First-principles data

GaN (10-10) surface, otherwise clean, reaction H* + H* → H2(g) (recombinative desorption) at two bonded surface atoms (Sc-H and N-H), 1.32 nm² slab cell by r2SCAN+rVV10 -> H-H distance at the transition state (a bond that the reaction forms) 0.99 Å, Sc-H distance at the transition state (a bond that the reaction breaks) 2.03 Å, N-H distance at the transition state (a bond that the reaction breaks) 1.43 Å, lower bound on the transition state's imaginary frequency 1030 cm-1